Simulation summary

When the (010) surface of BiHg<sub>8</sub>Cd<sub>7</sub>O<sub>16</sub> [C2/m, no. 12] is calculated with DFT-r2SCAN, the surface energy is 0.48 J/m^2. When the (301) surface of KRh<sub>4</sub>As<sub>12</sub> [Im-3, no. 204] is calculated with r²SCAN+rVV10, the surface energy is 1.27 J/m^2.